According to PBE+U, europium indium gallium oxide (Eu₂InGaO₅) [#46] has a total magnetic moment per atom of 1.56 Bohr magnetons per atom.
According to HSE06+D3(BJ), VOCl (vanadium oxymonochloride) [#59] (ε_biax = +1.5% in the (001) plane) has a total magnetic moment per atom of 0.67 Bohr magnetons per atom.
At the PBE+D3(BJ) level, NbReS₂Se₂ [#156] shows a total magnetic moment per atom of 0.03 Bohr magnetons per atom.
According to GGA-PBEsol, TiCoAl₂ intermetallic [#225] (using the FeCoAl₂ cell parameters) has a total magnetic moment per atom of 0.32 Bohr magnetons per atom.
According to r²SCAN, thorium manganese selenide (ThMnSe₃) [#63] (remark: not the ground state) has a total magnetic moment per atom of 1.00 Bohr magnetons per atom.
At the r²SCAN level, lithium iron palladium oxide (Li₃Fe₃PdO₈) [#166] (ε_biax = +1.6% in the (0001) plane) shows a total magnetic moment per atom of 1.00 Bohr magnetons per atom.
According to GGA-PBE, ordered Ta₀.₅Nb₀.₅Co₂ [#164] (under biaxial strain of +2% in the (0001) plane, other dimensions fixed) has a total magnetic moment per atom of 0.42 Bohr magnetons per atom.
According to SCAN, PrHg₂ intermetallic [#191] (shear strain of +2.4% between the [11̄00] and [0001] directions) (remark: not the ground state; doubtful: it relaxed to a cell whose proportions differ from the given one's by over 8%) has a total magnetic moment per atom of 0.86 Bohr magnetons per atom.